Simulation summary

| Crystal | Case | Theory | Remark | Result |
|---|---|---|---|---|
| clean Co(0001) surface | tricarbonyl(trimethylenemethane)ruthenium adsorbed on a full inhibitor layer of aniline (bound by aniline → C6H6N* + ½ H2; 2.0 per nm²), surface cell area 1.47 nm² | r2SCAN+rVV10 | it binds more strongly between the inhibitors; the inhibitors move aside, over an unknown barrier | shortest H···H distance between the molecule and an inhibitor 2.06 Å; vertical distance of the precursor's Ru above the undisturbed layer's highest heavy atom 3.4 Å; Bader net charge of the adsorbate -0.03 e |
| clean Cu(111) surface | (cyclopentadienyl)tris(dimethylamido)hafnium adsorbed on a full inhibitor layer of 3-hexyne (bound by hexyne → C6H9* + ½ H2; 2.7 per nm²), surface cell area 1.48 nm² | r2SCAN+rVV10 | the inhibitors move aside, over an unknown barrier | shortest H···H distance between the molecule and an inhibitor 2.08 Å; vertical distance of the precursor's Hf above the undisturbed layer's highest heavy atom 2.5 Å; Bader net charge of the adsorbate 0.00 e |